DFT results

Calculations on Y$_{2}$MnRe$_{3}$Al$_{4}$C$_{2}$ [Fmmm] with GGA-PBEsol yield a bulk modulus K of 168 GPa.

With DFT-LDA, we obtain for monoclinic PbSiS2Se2 [C2] (remark: doubtful: it relaxed to a cell whose proportions differ from the given one's by over 8%) a bulk modulus K of 23 GPa.

With PET-MAD-S 1.6 (machine-learned potential), we obtain for Cd$_{2}$Zn$_{5}$S$_{7}$ [R3m] a bulk modulus K of 69 GPa.

With r²SCAN, we obtain for In$_{2}$S$_{2}$Te [I4$_{1}$md] a bulk modulus K of 19 GPa.

With GGA-PBEsol, we obtain for Zr$_{2}$Ti$_{2}$SnSb [I4mm] a bulk modulus K of 123 GPa.

Calculations on TiRh$_{2}$Zn [P4/mmm] with HSE yield a bulk modulus K of 203 GPa.

Calculations on NbNiCo$_{4}$ [F-43m] with PET-OMat-S (machine-learned potential) yield a bulk modulus K of 185 GPa.

Calculations on orthorhombic Sr4SeTeS2 [Cmmm, No. 65] with PET-OMat-S (machine-learned potential) yield a bulk modulus K of 40 GPa.

Calculations on Cs2NbOF5 [I4mm] with MACE-MPA-0 (machine-learned potential) yield a bulk modulus K of 12 GPa.

Calculations on Li$_{2}$BaCaAs$_{2}$ [P-3m1] with PET-OMat-S (machine-learned potential) yield a bulk modulus K of 40 GPa.

With PET-OMAD-S (machine-learned potential), we obtain for Ti3Ru2Zn [P4/mmm] a bulk modulus K of 165 GPa.

With r²SCAN, we obtain for ordered Cd$_{0.25}$Zn$_{0.75}$O [R-3m] a bulk modulus K of 180 GPa.

With SevenNet-0+D3(BJ) (machine-learned potential), we obtain for Sr$_{6}$SnSiNF [F-43m] a bulk modulus K of 35 GPa.

Calculations on BiTeS$_{2}$ [C2] with DFT-LDA yield a bulk modulus K of 25 GPa.

Calculations on YPd$_{2}$Al$_{3}$ [P6/mmm] with HISS yield a bulk modulus K of 123 GPa.

With GGA-PBEsol, we obtain for Ga2Al4AsSb5 [P3m1] a bulk modulus K of 55 GPa.